Calculated properties

1. non-crystalline SiO2 carrying 4.1 OH per nm² of surface, adsorbed product of the step O-H* + (O)2ZrCl2* → (O)3ZrCl* + HCl (earlier: ZrCl4 binds at O-H and loses Cl as HCl, then the grafted group loses Cl as HCl to another O-H), θ = 0.69 nm⁻²: r2SCAN on r2SCAN+rVV10 geometries (remark: one small patch, and a learned potential made the glass; the surface is metastable, as it has a lower form; the product may have lower forms) adsorbate-induced vacuum level shift relative to the adsorbate-free surface 0.08 eV